DFT results

Task: estimate the GGA-PBE result for the (101) surface of CuO (P42/mmc) (10.2 Å film).
Answer: mean distance to the nearest neighbour 1.899 Å, distance between the film's outermost nuclei 8.763 Å and shortest distance between two atoms 1.845 Å

Task: estimate the rVV10 result for orthorhombic In6Al2Te7S (No. 38) (remark: doubtful: it includes the strain energy of another functional's geometry).
Answer: formation energy -0.36 eV per atom